Relaxed structures from a DFT study of N on B's site next to a vacancy of B in BN (P63/mmc); at the measured lattice

They can include metastable forms, forms that only their symmetry keeps from distorting, and reference structures, such as a clean host or a free molecule. Many lattices were held, and may come from another functional. Learned potentials proposed many of the starting structures, and made any amorphous part.

A supercell with the defect (82 B and 85 N atoms, charge -2, net moment 1 μB), relaxed in HSE06:
167
Lattice="-8.764 6.5056 -6.661 -8.764 6.5056 6.661 8.764 6.5056 -6.661" pbc="T T T"
N -0.014 11.579 -11.625
B -1.267 12.309 -11.62
N -1.269 13.76 -11.614
B -3.754 9.39 -8.369
B -1.248 9.384 -8.399
N -2.502 10.116 -8.36
N -2.499 14.456 -8.356
B -4.992 15.911 -8.395
N -6.253 16.627 -8.368
B -6.262 9.398 -8.327
B 1.26 9.393 -8.33
B 3.767 9.398 -8.277
N -5.007 10.119 -8.331
N 0.005 10.116 -8.342
N 2.511 10.119 -8.284
B -5.008 11.566 -8.315
B -2.5 11.56 -8.335
B 0.006 11.562 -8.324
N -6.258 12.289 -8.292
N -3.753 12.287 -8.32
N -1.248 12.284 -8.326
B -6.256 13.738 -8.308
B -3.748 13.737 -8.336
B -1.248 13.735 -8.348
N -5.002 14.459 -8.344
B -10.052 14.462 -5.279
N 1.254 5.049 -4.996
N -6.271 5.059 -4.995
N -3.761 5.058 -4.999
N -1.253 5.059 -4.995
N 3.756 5.059 -4.965
N 6.249 5.068 -4.96
B -7.523 5.789 -4.99
B -5.015 5.78 -4.999
B -2.507 5.781 -4.999
B 0.001 5.778 -4.999
B 2.504 5.778 -4.985
B 5.005 5.799 -4.962
N -7.518 7.233 -5.015
N -5.011 7.226 -5.005
N -2.505 7.226 -5
N 0.002 7.228 -4.995
N 2.499 7.228 -4.99
N 5.005 7.251 -4.959
B -3.757 7.947 -4.998
B -1.254 7.947 -4.993
B -8.773 7.969 -4.993
B -6.263 7.952 -5.014
B 1.252 7.955 -4.997
B 3.749 7.96 -4.978
N -8.766 9.403 -4.969
N -6.257 9.395 -5.023
N -3.755 9.395 -5.003
N -1.251 9.397 -4.993
N 1.253 9.411 -5.004
N 3.742 9.4 -4.989
B -7.513 10.122 -4.983
B -5.009 10.119 -5.017
B -2.505 10.118 -4.995
B -0.002 10.12 -4.999
B 2.513 10.126 -5.015
N -7.508 11.565 -4.994
N -5.007 11.565 -5.028
N -2.502 11.566 -4.997
N 0.006 11.568 -5.002
B -6.271 12.286 -5.023
B -3.76 12.288 -5.008
B -1.252 12.29 -4.998
N -8.812 13.712 -4.995
N -6.279 13.735 -4.994
N -3.765 13.735 -5.003
N -1.256 13.735 -5
B -7.557 14.44 -4.996
B -5.027 14.455 -4.998
B -2.513 14.458 -5.003
N -10.025 15.911 -5.004
N -7.531 15.898 -5.001
N -5.019 15.902 -4.999
B -8.783 16.63 -4.971
B -6.278 16.62 -4.998
B 6.249 8.014 -4.914
B -8.778 12.261 -4.708
B -9.986 10.161 -4.631
N -9.836 11.491 -4.115
B -10.003 11.572 -2.496
N -10.016 10.104 -1.977
N -11.279 12.302 -2.041
N -8.744 12.305 -1.971
B -12.498 11.582 -1.897
B -11.267 13.713 -1.88
B -11.249 9.407 -1.834
B -8.781 9.406 -1.827
N -12.515 10.124 -1.825
N -7.514 10.122 -1.805
B -7.525 11.579 -1.826
N -13.77 12.293 -1.766
B -8.758 13.72 -1.834
N -12.52 14.457 -1.752
N -10.014 14.457 -1.828
B -7.51 7.232 -1.663
N -8.763 7.95 -1.698
B -6.268 9.4 -1.698
B 1.259 9.396 -1.651
B -15.014 11.568 -1.717
B -5.01 11.559 -1.66
B 0.004 11.557 -1.652
N -6.255 12.288 -1.698
B -13.768 13.734 -1.745
B -6.256 13.732 -1.683
N -15.026 14.458 -1.698
N -7.504 14.458 -1.698
B -2.5 2.89 -1.583
B -0.004 2.894 -1.618
N -3.749 3.611 -1.571
N -1.251 3.611 -1.575
N 1.252 3.614 -1.627
B -6.245 5.064 -1.593
B 1.244 5.065 -1.582
N -7.507 5.781 -1.636
N -6.26 7.952 -1.649
N 1.259 7.952 -1.626
N -5.009 10.116 -1.649
N 0.006 10.116 -1.632
B -2.502 11.548 -1.596
N -3.752 12.281 -1.63
N -1.249 12.281 -1.634
B -3.752 13.727 -1.633
B -1.251 13.728 -1.636
N -5 14.455 -1.646
N -2.5 14.45 -1.622
N -5.003 5.781 -1.503
N 0.002 5.781 -1.494
B -4.994 7.238 -1.503
B -0.007 7.236 -1.486
B -3.761 9.373 -1.504
B -1.245 9.373 -1.497
N -2.502 10.111 -1.516
B -3.732 5.067 -1.438
B -1.269 5.066 -1.443
N -2.499 5.762 -1.281
N -3.772 7.955 -1.349
N -1.227 7.956 -1.347
B -2.496 7.232 -0.833
N -2.489 7.413 0.795
B -3.706 7.928 1.322
N -4.998 7.169 1.547
N -6.261 5.085 1.616
N -5.007 5.747 1.573
B -7.516 5.8 1.64
B -6.247 7.919 1.625
N -3.769 9.374 1.646
N -3.894 5.113 1.742
N -7.516 7.232 1.651
B -8.769 7.955 1.655
N -11.273 9.397 1.658
N -8.766 9.396 1.653
N -6.25 9.371 1.65
B -12.529 10.119 1.66
B -10.02 10.122 1.655
B -7.505 10.105 1.654
B -5 10.107 1.679
B -2.515 10.117 1.654
B -3.797 3.69 1.766
N -2.516 2.961 1.853
N -7.509 5.782 4.974
B -7.511 7.228 4.983
N -8.764 7.949 5.008
